Compound; Symmetry; Case; Theory; Specific surface energy [J m⁻²]
Ti2GeSi; P21/m; (11-2) surface; DFT-r2SCAN; 1.59
Zn31SnO16Se16; C2; (30-1) surface; DFT-r2SCAN; 0.54
Al7Fe5Th(1 0 1) slab; Imm2; -; DFT-r2SCAN; 1.82
ZnLa3N(1 0 1) slab; Pnma; -; DFT-r2SCAN; 0.83